Simulation summary

Task: estimate the r2SCAN+rVV10 result for a gain peak (mostly the antisymmetric C-H stretch of CH2 bonded to C and Si) in the infrared difference spectrum (after less before, reacting groups only, field normal to the surface, 20 cm-1 line width) of the step Si-H* + Si(nPr)(OMe)3 → Si-Si(nPr)(OMe)2* + MeOH on Si(100)-(2×1), with one H on each dimer atom (1.2 nm² cell) (remark: not checked against measurements; this method's intensities are noisy on Si and Ge, and weak ones by twofold or more; the product may have lower forms).
Answer: IR intensity gain per cell, expressed as a single line of equal peak height 13 km/mol

Task: estimate the r2SCAN+rVV10 result for a gain peak (mostly the twist of CH2 bonded to C and N) in the infrared difference spectrum (after less before, reacting groups only, field normal to the surface, 20 cm-1 line width) of the step N-H* + Hf(NEtMe)4 → N-Hf(NEtMe)3* + HNEtMe on NH₂-terminated α-cristobalite SiO₂(101) (4.9 NH₂/nm²) (1.6 nm² cell) (remark: not checked against measurements; one of several forms of this termination; the product may have lower forms).
Answer: IR intensity gain per cell, expressed as a single line of equal peak height 13 km/mol

Q: What does r2SCAN+rVV10 give for a gain peak (mostly the scissor of NH2 bonded to two Si) in the infrared difference spectrum (after less before, reacting groups only, field normal to the surface, 20 cm-1 line width) of the step N-H* + MoCl5 → N-MoCl4* + HCl on β-Si₃N₄(0001) with 6.0 NH₂/nm² and 6.0 NH/nm² (1.5 nm² cell) (remark: not checked against measurements; the product may have lower forms)?
A: The IR intensity gain per cell, expressed as a single line of equal peak height is 28 km/mol.

Q: What does r2SCAN+rVV10 give for a gain peak (mostly the O-H stretch of weakly hydrogen-bonded OH bonded to two Al; the lower in wavenumber of 2 such) in the infrared difference spectrum (after less before, reacting groups only, field normal to the surface, 20 cm-1 line width) of the step O-H* + MoOCl4 → O-MoOCl3* + HCl on hydroxylated α-Al₂O₃(0001) (15.3 bridging OH/nm²) (1.4 nm² cell) (remark: not checked against measurements; the product may have lower forms)?
A: The IR intensity gain per cell, expressed as a single line of equal peak height is 78 km/mol.